When Li2MoO4 in I-42m is calculated with DFT-PBE, the calculated minimum direct band gap is 4.38 eV.
When Na2PdP2 in P2_1/c is calculated with DFT-HSE06, the calculated minimum direct band gap is 1.19 eV.
When NaLiSc2O4 in Pmma is calculated with DFT-HSE06, the calculated minimum direct band gap is 5.52 eV.
We ran DFT-HSE06 on Bi2Th3O8I2 in I4/mmm and found that its calculated minimum direct band gap is 2.83 eV.
When AgAlBr4 in P-42c is calculated with DFT-HSE06, the calculated minimum direct band gap is 4.56 eV.
We ran DFT-HSE06 on NaRhS2 in P-3m1 and found that its calculated minimum direct band gap is 2.30 eV.
As measured, VOF (rutile, P42/mnm) has a density of 4.41 g/cm³ (X-ray density, X-ray cell). When VOF in Pna2_1 is calculated with r²SCANh, the calculated minimum direct band gap is 1.14 eV and the mass per unit volume is 4.45 g cm⁻³.
We ran DFT-PBE on TlPO4 in Cmcm and found that its calculated minimum direct band gap is 0.92 eV.
We ran HSE06+D3 on LaTiO2N in P212121 and found that its calculated minimum direct band gap is 2.67 eV, its mass per unit volume is 6.52 g cm⁻³ and its formation energy with respect to competing phases is -13 meV/atom.
When CsLiPb2 in I-42d is calculated with DFT-HSE06, the calculated minimum direct band gap is 0.67 eV.
When SrLaScO4 in Cmc21 is calculated with DFT-PBE, the calculated minimum direct band gap is 3.72 eV.
We ran r²SCAN+U on KTlCr2F6 in I422 and found that its calculated minimum direct band gap is 2.14 eV.